Crystal, Case, Functional, Remark, "Log10 of the reaction probability per collision from the gas (300 °C, if the layer doesn't block it)"
the reaction HCOOH* → HCO* + OH* on Ru(0001) precovered with 3.1 Me-amd per nm², "1.59 nm² cell, Me-amd: N,N'-dimethylacetamidinate", harmonic transition-state theory on r2SCAN+rVV10//rev-vdW-DF2, the same calculation in rev-vdW-DF2 missed its lab check on clean surfaces' barriers; any barrier to entering the layer is left out, -2.3
the reaction MoH2Cp2* → MoH2(Cp)* + (Cp)* on Mo(110) precovered with 11.4 O per nm², 1.75 nm² cell, harmonic transition-state theory on rev-vdW-DF2, "this method missed its lab check on clean surfaces' barriers; the layer has a lower arrangement that the search missed; the barrier may be far too high, as the path may not begin at the reactant's lowest pose; the saddle has no imaginary mode on a rigid slab; the layer rearranges into a higher form than its reference, and a lower one may exist; may be too fast, as any rise to the separated fragments isn't counted", 0.0